When orthorhombic MgTi₂O₅(001) covered by cubic Ta(100) is calculated with r2SCAN+rVV10 with HSE06 band edges (remark: this method failed a lab check: a barrier's change between two metals on one substrate), the n-SBH is 0.491 eV and the p-SBH is 3.96 eV.

We ran r2SCAN+rVV10 on cubic ScPt(110) on top of SiC(100) [F-43m] and found that its shortest nearest-neighbour distance across the interface is 2.05 Å.

When Cmcm CaAg(010) on I4122 CdAs2(100), fit 2 is calculated with r2SCAN+rVV10 (remark: this method failed a lab check: work of separation), the separation work is 1.60 J/m^2.

When monoclinic intermetallic La₃Mg₇Ga₄ (space group C2/m) is calculated with r2SCAN meta-GGA, the bulk modulus B is 51 GPa.

We ran r2SCAN+rVV10 on trigonal CaI₂(0001) on top of cubic AlSb(111)B and found that its separation work is 0.173 J/m^2, its shortest nearest-neighbour distance across the interface is 4.25 Å and its interface dipole Δ is -0.165 eV.

We ran r2SCAN+rVV10 on tetragonal CaMoO₄(001) on top of HfO₂(010) [Pbca] and found that its separation work is 2.02 J/m^2, its shortest nearest-neighbour distance across the interface is 2.16 Å and its interface dipole Δ is -0.720 eV.

We ran r2SCAN+rVV10 on I41md TaAs(101) on I41/amd YVO4(100) (remark: this method failed a lab check: work of separation) and found that its separation work is 1.35 J/m^2.

When a cubic KF(100)/cubic Si(100) heterostructure is calculated with r2SCAN+rVV10 with HSE06 band edges, the valence band discontinuity ΔEv (positive if higher in KF) is -6.45 eV and the conduction band discontinuity ΔEc (positive if higher in KF) is 0.839 eV.

We ran r2SCAN+rVV10 with HSE06 band edges on P63/mmc Lu(0001) on C2/c BeP2(11-1) (remark: this method failed a lab check: a barrier's change between two metals on one substrate) and found that its n-SBH is 0.503 eV and its p-SBH is 1.04 eV.

We ran r2SCAN+rVV10 with HSE06 band edges on the Pd(001)/LiF(001) interface and found that its n-SBH is 6.83 eV.

When tetragonal RuO₂(100) on top of cubic PbPo(100) is calculated with r2SCAN+rVV10, the shortest nearest-neighbour distance across the interface is 2.26 Å and the interface dipole Δ is 1.44 eV.

We ran r2SCAN+rVV10 on Fddd Sc2S3(001) on I-42d CaGeN2(100) and found that its separation work is 1.61 J/m^2, its shortest nearest-neighbour distance across the interface is 2.02 Å and its interface dipole Δ is 0.168 eV.

When rhombohedral yttrium nitride Y₂N(0001) surface (space group R-3m) is calculated with r2SCAN meta-GGA, the surface energy γ is 0.95 J/m^2.

We ran r2SCAN+rVV10 with HSE06 band edges on a tetragonal RbN₃(112)/hexagonal MoSe₂(0001) heterostructure and found that its valence band discontinuity ΔEv (positive if higher in RbN₃) is -0.651 eV and its conduction band discontinuity ΔEc (positive if higher in RbN₃) is 3.51 eV.

We ran r2SCAN+rVV10 on hexagonal Ru(0001) on top of cubic SrPd₂(111) and found that its separation work is 2.72 J/m^2, its shortest nearest-neighbour distance across the interface is 2.71 Å and its contact potential difference V_CPD is 2.12 eV.

We ran r2SCAN+rVV10 with HSE06 band edges on Fm-3m Ag(111) on P-3m1 Sm2O2Se(01-11) (remark: this method failed a lab check: a barrier's change between two metals on one substrate; 4f levels left out) and found that its n-SBH is 1.26 eV and its p-SBH is 1.71 eV.

When an orthorhombic In₄Se₃(010)/cubic ZnAl₂O₄(100) heterostructure is calculated with r2SCAN+rVV10 with HSE06 band edges, the valence band discontinuity ΔEv (positive if higher in In₄Se₃) is 3.26 eV and the conduction band discontinuity ΔEc (positive if higher in In₄Se₃) is -2.16 eV.

When monolayer MoSSe (S side down) on Sb(0001) is calculated with r2SCAN+rVV10, the rigid work of separation is 0.265 J/m^2, the interlayer distance is 3.38 Å, the work function Φ of the contact is 4.21 eV and the ΔE_vac on adding the sheet is -0.351 eV.

When HfSe2 on HfS3 is calculated with r2SCAN+rVV10 with HSE06 band edges (remark: this method failed a lab check: barrier for holes), the valence band discontinuity ΔEv (positive if higher in HfS₃) is -0.684 eV.

We ran r2SCAN+rVV10 on cubic Ag(100) on top of tetragonal InGaAs₂(001) [zincblende (100)], coincidence cell 3 and found that its shortest nearest-neighbour distance across the interface is 2.71 Å and its interface dipole Δ is 0.0115 eV.

We ran r2SCAN+rVV10 on rhombohedral NaInSe₂(10-14) on top of trigonal Si₃N₄(10-10) and found that its separation work is 1.23 J/m^2, its shortest nearest-neighbour distance across the interface is 2.11 Å and its interface dipole Δ is -0.627 eV.

We ran r2SCAN+rVV10 on trigonal Co₂AlSi₂(11-20) on top of hexagonal InGaO₃(10-12), coincidence cell 3 (remark: this method failed a lab check: work of separation) and found that its separation work is 2.07 J/m^2.

When orthorhombic Ag₂GeS₃(100) on top of hexagonal CdSe(10-10) is calculated with r2SCAN+rVV10, the separation work is 0.331 J/m^2, the shortest nearest-neighbour distance across the interface is 2.65 Å and the interface dipole Δ is 0.00943 eV.

When tetragonal AlInP₂(112) [zincblende (110)] on top of hexagonal WSe₂(0001) is calculated with r2SCAN+rVV10, the separation work is 0.264 J/m^2, the shortest nearest-neighbour distance across the interface is 3.43 Å and the interface dipole Δ is 0.119 eV.